Calculated properties

formula & symmetry & case & theory & remark & formation energy from the elements [eV/atom] & lab value \\
\hline
zincblende Sn$_{0.5}$Ge$_{0.5}$ & - & - & PW91 & doubtful: it includes the strain energy of another functional's geometry & 0.0 & - \\
ordered SnSe$_{0.75}$S$_{0.25}$ & Pm$\bar{3}$m, #221 & - & PBEsol & - & -0.4 & - \\
NbCo$_2$Ni & P4/mmm, #123 & - & PBEsol & - & -0.2 & - \\
Co$_2$PBr & P$\bar{6}$m2, #187 & - & PBEsol & - & -0.3 & - \\
3R-WS$_2$ & - & two-dimensional (2D) nanosheet, 1 layer & PBE+D3(BJ) & - & -0.9 & - \\
GeTe & P6$_3$/mmc, #194 & - & PBEsol & - & 0.0 & GeTe (R3m): formation enthalpy -32.64 kJ/mol (298 K) \\
HfSn$_2$S$_5$Se & - & two-dimensional (2D) nanosheet & PBEsol & - & -0.8 & - \\
YScAlN3 & P3m1 & - & PBEsol & - & -1.6 & - \\
ordered Al$_3$Si$_{0.5}$Ge$_{0.5}$ & P$\bar{6}$m2, #187 & - & TPSS & - & 0.1 & - \\
Ni$_2$InSb & Pmn2$_1$, #31 & - & PBE & - & -0.1 & - \\
ordered Ti$_{0.6}$Zr$_{0.4}$N & C2/m, #12 & - & optB86b-vdW & doubtful: it includes the strain energy of another functional's geometry & -1.9 & - \\
HfMoN2 & P-6m2 & - & PET-OMat-S (machine-learned potential) & - & -1.0 & - \\
HfZrTiN3 & P3m1 & - & SevenNet-0 (machine-learned potential) & - & -1.8 & - \\
Nb$_4$W$_8$TaMo & Amm2, #38 & - & WC & doubtful: it includes the strain energy of another functional's geometry & -0.1 & - \\
RuV$_2$WO$_{10}$ & Pmn2$_1$, #31 & - & r²SCAN+rVV10 & - & -1.9 & - \\
RuCuAl2 & Cmme & - & r2SCAN & doubtful: it includes the strain energy of another functional's geometry & -0.5 & - \\